Computed values

W7TcSi2 [Pmma] | r2SCAN meta-GGA | calculated E$_{gap}$ 0.00 eV
CuInTa$_{2}$S$_{4}$ [P3m1] | HSE06 hybrid DFT | calculated E$_{gap}$ 0.00 eV
NaBiTiO4 [P2/c] | HSE06 hybrid DFT | calculated E$_{gap}$ 3.54 eV
PdAl$_{2}$Br$_{8}$ [C2/m] | HSE06 hybrid DFT | calculated E$_{gap}$ 2.59 eV